DFT results

| Formula | Symmetry | Case | Functional | Result |
|---|---|---|---|---|
| TaW7N8 | Pm, No. 6 | - | PBEsol | N(E) within ~0.4 eV of EF 0.472 states/eV per atom |
| Ag4Al | R-3m, No. 166 | (10-11) face, 5.0 Å thick film | PBEsol | N(E) within ~0.2 eV of EF 0.307 states/eV per atom |